First-principles data

1. (101) surface of α-cristobalite SiO2 with 4.9 Q³ silanols/nm², band of the C-H stretch of CH2 bonded to C and N (the higher in wavenumber of 2 such; one mode per cell) at the reacting site after the step O-H* + SiMe3(NEt2) → O-SiMe2(NEt2)* + CH4, 1.6 nm² cell: r²SCAN+rVV10 (remark: not checked against measurements; the product may have lower forms) infrared intensity per cell for polarization perpendicular to the surface 1.0 km/mol